First-principles data

PBE+D3(BJ) predicts that Nb2SSeTe2 (#156) has an electronic DOS in a window of about ±0.2 eV centered on the Fermi energy of 1.058 states/eV per atom.

DFT-r2SCAN gives ZnY2P2Br2 (#160) (constrained to the Y2CdP2Br2 lattice) a mean distance to the closest neighbouring atom of 2.614 angstrom and a mean first-shell distance at the Zn site of 2.393 angstrom.

PET-OMat-S (machine-learned potential) gives TiNb3O8 (P2/m) (remark: without LO-TO splitting) a highest phonon wavenumber at q = 0 (without LO–TO splitting) of 657 cm⁻¹.

TPSS gives TaSiC2 (#186) (+4.5% [1-100] uniaxial strain) an electronic DOS in a window of about ±0.2 eV centered on the Fermi energy of 0.347 states/eV per atom.

DFT-PBE gives TiGe2TaO6 (#123) (remark: doubtful: it includes the strain energy of another functional's geometry) a ΔE_f of -2.01 eV per atom.

DFT-PBE predicts that Ga2PAs (#156) has an elastic Debye temperature θ_D of 366.9 K.

HSE06@PBE gives AlRbO2 (#227) (constrained to the KAlO2 lattice) a calculated minimum direct band gap of 5.193 eV.

r²SCAN+rVV10 gives W3SnS5Se3 (P3m1) a calculated bandgap of 0.00 eV.

DFT-PBEsol predicts that BiCuAuAg (#156) has an electronic DOS in a window of about ±0.2 eV centered on the Fermi energy of 0.361 states/eV per atom.

DFT-PBEsol predicts that cubic Laves phase Al2La (#227) (P = 1.5 GPa) has a cell volume per atom of 21.4 Å3/atom.

CHGNet 0.3.0 (machine-learned potential) gives Pt6TiSi6 (#191) (P = 10 GPa) a cell volume per atom of 14.8 Å3/atom.

DFT-PBEsol gives InAlSb2 (R3m) a cell volume per atom of 31.9 Å3/atom.